According to DFT-r2SCAN, an O dangling bond (backed by one Si) with added OH near the interface of SiO2 on Si0.75Ge0.25(001) strained to Si (5.4 Å into the amorphous SiO2 from interface 1) (remark: one site in one model; the site was built around H, so may be tight; a lower structure may be missing; not checked against measurements) has a binding energy of OH (positive for bound) referenced to the free OH radical, E$_F$ at the valence-band maximum of Si$_{0.75}$Ge$_{0.25}$ of 1.49 eV, an E$_{bind}$ (gas-phase OH radical reference, >0 = bound), E$_F$ at midgap of Si$_{0.75}$Ge$_{0.25}$ of 1.20 eV and an E$_b$(OH) relative to the isolated OH radical, E$_b$ > 0 if bound, E$_F$ = E$_C$ of Si$_{0.75}$Ge$_{0.25}$ of 0.92 eV.

According to DFT-HSE06, an As dangling bond (backed by two Ga and one As) with added OH near the interface of Al2O3 on As-terminated GaAs(001) (in GaAs, 1.2 Å from the lower As-terminated GaAs(001)/Al$_2$O$_3$ interface (no. 2)) (remark: one site in one model; the site was built around H, so may be tight; a lower structure may be missing; the passivant also bonds to other atoms; not checked against measurements) has a binding energy of OH (positive for bound) referenced to the free OH radical, E$_F$ at the valence-band maximum of GaAs of 3.34 eV.